Computed values

DFT (r2SCAN) predicts that V_O containing one H in amorphous In_3Hf_1Zn_2O_x (site average) (remark: a learned potential made the glass; not checked against measurements; leaves out levels buried in the valence band, so may be too shallow; some of its traps are shallow in r2SCAN, and may ionise in a larger cell) has a position of the filled Kohn-Sham defect state relative to the CBM, q = -1 of -0.64 eV.

HSE06 (relaxed in HSE06) predicts that an O vacancy holding one H in amorphous In-Ge oxide (In:Ge = 5:1) (site average) (remark: a learned potential made the glass; not checked against measurements; leaves out levels buried in the valence band, so may be too shallow; some of its traps are shallow in r2SCAN, and may ionise in a larger cell) has a position of the filled Kohn-Sham defect state relative to the CBM, q = -1 of -0.76 eV.

DFT (r2SCAN) predicts that oxygen vacancy in amorphous In–La–O (In:La = 5:1) (site average) (remark: a learned potential made the glass; probably too shallow; leaves out levels buried in the valence band, so may be too shallow; some of its traps are shallow in r2SCAN, and may ionise in a larger cell) has a position of the filled Kohn-Sham defect state relative to the CBM, q = 0 of -0.56 eV.